monoclinic hafnia, N-H pair (N(O)–H(i)), 3-fold Hf-coordinated O site, mean distance 2.08 Å, total magnetic moment 1 μB for q = +3 and 0 μB for q = +2, metastable configuration for q = +2 / HISS (remark: one charge is never the lowest (negative U); it has rearranged away from the named sites; the pair isn't bound at some charges; such values missed their lab check) / emission width at 0 K (electron capture at charge +3) 0.47 eV